First-principles data

RPBE gives a single Ge adatom on Mg(0001) (remark: not checked against measurements) a ΔE_ads from the free atom (negative = exothermic) of -2.789 eV.

r2SCAN+rVV10 predicts that a lone Ti ad-atom on Ta(100) (remark: this method missed its lab check on metal adatoms) has a ΔE_ads from the free atom (negative = exothermic) of -4.562 eV.

r2SCAN+rVV10 gives a lone Cu adatom on the Ti-alloyed Al(111) surface, with Ti in 25% of top-layer sites (remark: this method missed its lab check on metal adatoms; the adatom is metastable, as it's lower once it enters or rearranges the surface; the added element's arrangement is assumed) a ΔE_ads from the free atom (negative = exothermic) of -3.052 eV.

PBEsol gives an adsorbed Ag monomer on Cu(111) stretched biaxially by 3% (remark: the same calculation in r2SCAN+rVV10 missed its lab check on metal adatoms) a ΔE_ads from the free atom (negative = exothermic) of -2.600 eV.

r2SCAN+rVV10 predicts that a single Os adatom on Au(100) (remark: this method missed its lab check on metal adatoms; the adatom is metastable, as it's lower once it enters or rearranges the surface) has a ΔE_ads from the free atom (negative = exothermic) of -4.552 eV.

rev-vdW-DF2 gives a single Ge atom adsorbed on clean TaC(100) (remark: not checked against measurements) a ΔE_ads from the free atom (negative = exothermic) of -3.997 eV.

r2SCAN+rVV10 gives an isolated In adatom on monolayer-H-covered diamond(111), one H bonded to each top C atom (remark: this method missed its lab check on metal adatoms) a ΔE_ads from the free atom (negative = exothermic) of -0.325 eV.

RPBE gives a lone Nb ad-atom on Re(0001) (remark: the same calculation in r2SCAN+rVV10 missed its lab check on metal adatoms) a ΔE_ads from the free atom (negative = exothermic) of -5.730 eV.

PBEsol gives a single Ir adatom on monolayer h-BN under 3% of biaxial tension (remark: the same calculation in r2SCAN+rVV10 missed its lab check on metal adatoms; functionals disagree on its spin) a ΔE_ads from the free atom (negative = exothermic) of -1.884 eV.

HSE06+D3(BJ)//r2SCAN+rVV10 gives a single Mn atom adsorbed on monolayer 1T-PtSe₂ (remark: the same calculation in r2SCAN+rVV10 missed its lab check on metal adatoms; the adatom is metastable, as it's lower once it enters or rearranges the surface) a ΔE_ads from the free atom (negative = exothermic) of -1.949 eV.

rev-vdW-DF2 predicts that a single Ag adatom on bare rutile TiO2(110) (remark: the same calculation in r2SCAN+rVV10 missed its lab check on metal adatoms; depends on the slab's thickness) has a ΔE_ads from the free atom (negative = exothermic) of -0.828 eV.

RPBE gives a single Zr adatom on Mo(211) (remark: the same calculation in r2SCAN+rVV10 missed its lab check on metal adatoms) a ΔE_ads from the free atom (negative = exothermic) of -6.057 eV.